Calculated properties

(0001) Mg₂CaSb₂ surface (P-3m1), Mg-terminated, with Sb beneath; r2SCAN+rVV10; tensile surface stress averaged over directions 0.2 N/m
Al (Fm-3m), (110) surface, ending in Al over Al; r2SCAN meta-GGA; tensile surface stress averaged over directions 0.7 N/m
(100) AlAg₂Sc surface (Fm-3m), terminated by a half layer of Ag, with ScAl beneath; r2SCAN meta-GGA; tensile surface stress averaged over directions 1.7 N/m
(20-1) TiAu₂Te₃ surface (C2/m), Te-terminated, with Te and TiTe beneath; r2SCAN+rVV10; tensile surface stress averaged over directions 0.8 N/m
(101) Ni₂HoB₂C surface (I4/mmm), terminated by a half layer of Ho, with Ni beneath; r2SCAN meta-GGA; tensile surface stress averaged over directions 1.0 N/m
(111) Ag₄SiO₄ surface (P4₂/n), O-terminated, with Ag beneath; r2SCAN meta-GGA; tensile surface stress averaged over directions 0.8 N/m
(100) AlAuSm surface (Pnma), Sm-terminated, with Al beneath; r2SCAN meta-GGA; tensile surface stress averaged over directions 0.5 N/m
(101) trirutile Ta₂MgO₆ surface, terminated by a half layer of Mg, with O beneath; r2SCAN meta-GGA; tensile surface stress averaged over directions -0.6 N/m
(20-1) monoclinic Gd₂O₃ surface, O-terminated, with O and 2 Gd beneath; r2SCAN meta-GGA; tensile surface stress averaged over directions 2.5 N/m
(100) Heusler Ga₂RhLi surface, terminated by a half layer of Ga, with LiRh beneath; r2SCAN meta-GGA; tensile surface stress averaged over directions 0.8 N/m
(001) Cd₃Tm surface (Cmcm), Cd3Tm-terminated, with Cd3Tm beneath; r2SCAN meta-GGA; tensile surface stress averaged over directions 2.0 N/m
(0001) CaBa₂B₆O₁₂ surface (R-3c), Ba-terminated, with B₃O₆ beneath; r2SCAN meta-GGA; tensile surface stress averaged over directions -0.4 N/m
(001) Pd₂YbGe₂ surface (I4/mmm), terminated by a half layer of Yb, with Ge beneath; r2SCAN meta-GGA; tensile surface stress averaged over directions 0.6 N/m
(130) ScCuBaSe₃ surface (Cmcm), Cu-terminated, with Ba beneath; r2SCAN meta-GGA; tensile surface stress averaged over directions 0.8 N/m
(20-21) Mn₂SrSb₂ surface (P-3m1), terminated by a half layer of Sr, with Mn beneath; r2SCAN+rVV10; tensile surface stress averaged over directions -0.3 N/m
(10-10) Cu₂Mg₂Sr₃P₄ surface (P-3m1), terminated by a half layer of Sr, with MgCuP₂ beneath; r2SCAN meta-GGA (remark: The ionisation energy lies outside the usual range, so it may be wrong); tensile surface stress averaged over directions -0.3 N/m